First-principles data

At the PBE level, ordered In₀.₂₅Al₀.₇₅As (space group No. 160) shows an electron effective mass of 0.07 mₑ.
At the PBEsol level, La₂ScAlO₆ (space group No. 87) (-1% uniaxial strain parallel to [100]) shows an electron effective mass of 0.67 mₑ.
According to r²SCAN+rVV10, Cs₂PtI₆ (space group No. 225) has an electron effective mass of 0.34 mₑ.
At the PBEsol level, LiGaS₂ (space group No. 156) shows an electron effective mass of 0.19 mₑ.